Hf2 N2 O1 [P1] / r²SCAN / cohesive energy with spin-orbit coupling 7.35 eV/atom
La4PtO7 [C2/m] / r²SCAN / cohesive energy with spin-orbit coupling 6.56 eV/atom
Cl6 Cu1 Pt1 [C2/m] / r2SCAN+rVV10 / cohesive energy with spin-orbit coupling 2.87 eV/atom
scheelite-type RbOsO4 / r²SCAN / cohesive energy with spin-orbit coupling 4.71 eV/atom